DFT results

GeSn4SiN8 in Pm was studied in PBE, where its average nearest-neighbor distance around Si (CN = 4) equals 1.803 Å and its average nearest-neighbor distance around Sn (CN = 4) equals 2.044 Å. Sn6Ge3Pb2Si in C2 was studied in PBE, where its average nearest-neighbor distance around Si (CN = 4) equals 2.655 Å and its average nearest-neighbor distance around Pb (CN = 4) equals 2.908 Å. GeSiN2O in Cm was studied in PBE, where its average nearest-neighbor distance around Si (CN = 4) equals 1.724 Å. Within PBE, Ge2SnSi3N8 in Cm is found to have an average nearest-neighbor distance around Si (CN = 4) of 1.897 Å and an average nearest-neighbor distance around Sn (CN = 4) of 2.095 Å.